Simulation summary

Crystal & Space group & System & Functional & Remark & Result \\
\hline
P on W's site in amorphous W50Si20N30 & - & mean over sites & RPBE on r2SCAN geometries & not checked against measurements; a learned potential made the glass & substitution energy (against bulk P and bulk W) 1.18 eV \\
TMS-functionalized α-cristobalite SiO2(101) with 2.4 O-TMS and 2.4 OH per nm² & - & C atom (in a molecule with no bond to the surface; bonded to H, 2 C and Hf; one of 5 alike) of intact adsorbed HfCp(NMe2)3, coverage 0.61 per nm² & r2SCAN ΔSCF on r2SCAN+rVV10 geometries & its lab check passed, but had no case like this; one of several forms of this termination & core-level C 1s binding energy (from the vacuum level of the adsorbate-free surface, calibrated to one measured line) 289.19 eV \\
the second transition state in the aqueous cleavage of the Si-Si bond of SiH(SiH3)2-SiH3 (a cluster model of silicon) by F⁻ & - & 6 further explicit waters, etchant at 1 mol/L, direct path with no adduct; at this point: Si-O forms and 2 H transfers & ωB97M-V/SMD//B3LYP-D4 & - & intrinsic atomic orbital charge on the central Si 0.72 e; intrinsic atomic orbital charge on the leaving Si 0.03 e; Si-O Wiberg bond order (forming bond) 0.18 \\
zinc-blende aluminium arsenide & F-43m & diffusion of interstitial C, path: the lowest for long-range travel, charge -2 & r²SCAN & a rival form or path lies close; not checked against measurements & migration barrier at a hydrostatic volume change of -1.5% 0.958 eV; migration barrier at a hydrostatic volume change of +1.5% 0.876 eV; migration barrier at -2% biaxial strain in the (001) plane in the most favourable orientation 1.094 eV; migration barrier at +2% biaxial strain in the (001) plane in the most favourable orientation 0.946 eV; migration barrier at -1% strain under uniaxial stress along [110] in the most favourable orientation 1.015 eV; migration barrier at +1% strain under uniaxial stress along [110] in the most favourable orientation 0.962 eV \\
the reaction SiH3Cl* → SiH3* + Cl* on Ni/Si-terminated NiSi(111) precovered with 2.6 PF3 per nm² & - & 1.16 nm² cell & rev-vdW-DF2 & this method missed its lab check on clean surfaces' barriers; the clean surface was searched harder than the layer & energy of the transition state less that on the clean surface, both relative to the gas 0.09 eV \\
surface step Al(CH3)3* + ZrI4* → Al(CH3)3I* + ZrI3* at the Al-terminated (110) facet of D0_23-type ZrAl3 & - & - & harmonic transition-state theory on RPBE//rev-vdW-DF2 & an adsorbate has partly split; close to its periodic image, so may depend on the cell's size; the path's real top is probably higher; only an estimate, as no saddle converged & log10 of the backward rate constant in s⁻¹ (300 °C, per site at unit coverages) -6.1 \\
polar Pca2₁ Hf0.5Zr0.5O2 with cation-site Al and anion-site H fractions of 6.25% and 3.12% respectively & - & stress-free, one quasi-random Hf15Zr15Al2O62H2 cell, uniform polarization reversal with oxygen crossing the cation planes, through Pbcm & r2SCAN+rVV10 & this method missed its lab check; real films switch at far lower fields & intrinsic coercive field from the path's steepest slope (forward) 16.5 MV/cm; intrinsic coercive field from the path's steepest slope (backward) 15.6 MV/cm \\
reaction Al(C2H5)(Cp)* → Al(Cp)* + C2H5* on Al/Ir-terminated IrAl(110) & - & - & harmonic transition-state theory on RPBE//rev-vdW-DF2 & an adsorbate's ring lies on the surface, and has nearly left its metal; the barrier may be far too high, as the top wasn't joined to the reactant; no saddle, as the path falls straight to the products & log10 of the forward rate constant in s⁻¹ (200 °C) 3.5; log10 of the forward rate constant in s⁻¹ (300 °C) 5.3; log10 of the forward rate constant in s⁻¹ (400 °C) 6.6 \\
amorphous indium-gallium oxide (3:1 In:Ga) & - & In atom (bonded to 5 O; 3.79 Å from the defect) at an O vacancy (charge 0; the missing O was bonded to 3 In; nearest metals In at 1.6 Å, In at 1.8 Å, In at 2.3 Å, Ga at 3.6 Å and In at 3.8 Å) & r²SCAN & such values missed their lab check, which had only other elements; a learned potential made the glass & quadrupole coupling C_Q of ¹¹⁵In -300 MHz; field-gradient asymmetry η 0.56 \\
ordered inverse spinel dizinc stannate & P4_122 & interstitial N (N_i), with the pure elements as reservoirs & r2SCAN with HSE06 band edges & a lower state may be missing; not checked against measurements & formation energy with Fermi level in mid gap 3.76 eV; most stable charge with Fermi level in mid gap 1 e \\
V_O in a-In-Sn-O (In:Sn = 9:1) & - & - & r²SCAN & a learned potential made the glass; probably too shallow; leaves out levels buried in the valence band; some of its traps are shallow in r2SCAN, and may ionise in a larger cell & standard deviation over sites of the filled Kohn-Sham defect level (charge 0) 0.25 eV \\
Au (gold) & Fm-3m & Bi diffusing by the vacancy mechanism, on Au's site, paired with a vacancy of Au & RPBE on r2SCAN geometries & the same calculation in r2SCAN missed its lab check on differences between solutes & activation energy of diffusion with equilibrium vacancies 0.54 eV; activation energy of diffusion at a fixed vacancy concentration 0.25 eV \\